First-principles data

| Crystal | System | Functional | Remark | Shortest pseudocubic lattice parameter [Å] | Intermediate axis length of the pseudocubic unit cell [Å] | Longest pseudocubic lattice constant [Å] |
|---|---|---|---|---|---|---|
| HfO₂:Si (6.25 cat%) in the monoclinic P21/c phase | in-plane lattice fixed to the polar phase's (001) plane at -1% biaxial strain, most stable orientation of this phase, one Hf₃₀Si₂O₆₄ special quasirandom structure | r2SCAN+rVV10 | not checked against measurements; the monoclinic phase is strongly distorted | 4.938 | 5.217 | 5.360 |
| Sn-doped tetragonal Hf₀.₅Zr₀.₅O₂ (P42/nmc) with 37.5% of the cation sites substituted | 0 GPa, Sn₁₂Hf₁₀Zr₁₀O₆₄ quasirandom supercell, single configuration | LDA | not checked against measurements | 5.030 | 5.031 | 5.224 |
| monoclinic (P21/c) Hf0.5Zr0.5O2 with Mg on 3.12% of the cation sites, compensating vacancies on 1.56% of the O sites and uncompensated vacancies on 3.12% of the O sites | stress-free, one quasi-random Zr16Hf15MgO61 cell | HSE06 | not checked against measurements | 5.133 | 5.172 | 5.303 |
| tetragonal HfO₂:Gd,Nb (P42/nmc, 3.12% Gd and 3.12% Nb relative to all cations) | 0 GPa, Hf₃₀GdNbO₆₄ quasirandom supercell, single configuration | r2SCAN+rVV10 | not checked against measurements | 5.055 | 5.060 | 5.188 |
| monoclinic (P21/c) HfO2 with Y on 6.25% of the cation sites and compensating vacancies on 1.56% of the O sites | clamped to the polar phase's (001) plane at 0% biaxial strain, in its own lowest orientation, one quasi-random Hf30Y2O63 cell | r²SCAN | not checked against measurements | 5.046 | 5.261 | 5.295 |
| Ba-doped m-ZrO₂ (P21/c), 3.12 cat% Ba, with 1.56% compensating O vacancies | in-plane lattice fixed to the polar phase's (111) plane at +1% biaxial strain, most stable orientation of this phase, one Zr₃₁BaO₆₃ special quasirandom structure | LDA | not checked against measurements | 4.914 | 5.066 | 5.284 |
| t-Hf₀.₅Zr₀.₅O₂ (space group P42/nmc) co-doped with 3.12% La and 3.12% Al on cation sites plus 1.56% compensating V_O per O site | 0 GPa, Hf₁₅Zr₁₅LaAlO₆₃ quasirandom supercell, single configuration | GGA-PBEsol | not checked against measurements; the tetragonal cell is distorted, and is tetragonal only on average | 5.083 | 5.103 | 5.118 |
| antipolar orthorhombic Pbca ZrO₂ with an uncompensated oxygen-vacancy concentration of 1.56% of O sites | relaxed lattice, Zr₃₂O₆₃ simulation cell | r2SCAN+rVV10 | not checked against measurements | 5.032 | 5.074 | 5.261 |
| tetragonal (P42/nmc) Hf0.5Zr0.5O2 with Fe on 12.5% of the cation sites and compensating vacancies on 3.12% of the O sites | stress-free, one quasi-random Hf14Zr14Fe4O62 cell | r²SCAN | not checked against measurements; the tetragonal cell is distorted, and is tetragonal only on average | 5.066 | 5.090 | 5.159 |
| non-ferroelectric orthorhombic HfO₂ with Pbcn symmetry | epitaxial constraint: polar phase (111), biaxial strain +2%, orientation chosen by lowest energy for this phase | r²SCAN | not checked against measurements | 5.004 | 5.195 | 5.561 |
| monoclinic (P21/c) Hf₀.₅Zr₀.₅O₂ with Gd on 12.5% and Ti on 6.25% of cation sites and compensating vacancies on 3.12% of O sites | 0 GPa, Hf₁₃Zr₁₃Gd₄Ti₂O₆₂ quasirandom supercell, single configuration | HSE06 | not checked against measurements | 5.198 | 5.209 | 5.337 |
| tetragonal (P42/nmc) ZrO2 with Be on 6.25% of the cation sites and compensating vacancies on 3.12% of the O sites | stress-free, one quasi-random Zr30Be2O62 cell | GGA-PBEsol | not checked against measurements | 5.060 | 5.064 | 5.146 |
| tetragonal (P42/nmc) ZrO₂:La with La at a cation-site fraction of 12.5% and compensating V_O at an O-site fraction of 3.12% | 0 GPa, Zr₂₈La₄O₆₂ quasirandom supercell, single configuration | LDA | not checked against measurements | 5.103 | 5.108 | 5.139 |
| orthorhombic antipolar polymorph of ZrO₂ with Pbca symmetry | epitaxial constraint: polar phase (001), biaxial strain -2%, orientation chosen by lowest energy for this phase | r²SCAN | not checked against measurements | 4.970 | 5.180 | 5.275 |
| monoclinic (P21/c) ZrO2 with Ba on 9.38% of the cation sites and compensating vacancies on 4.69% of the O sites | stress-free, one quasi-random Zr29Ba3O61 cell | r2SCAN+rVV10 | not checked against measurements | 5.152 | 5.301 | 5.339 |
| monoclinic (P21/c) Hf0.5Zr0.5O2 with Ca on 6.25% of the cation sites and compensating vacancies on 3.12% of the O sites | clamped to the polar phase's (111) plane at +2% biaxial strain, in its own lowest orientation, one quasi-random Hf15Zr15Ca2O62 cell | r²SCAN | not checked against measurements | 4.987 | 5.159 | 5.339 |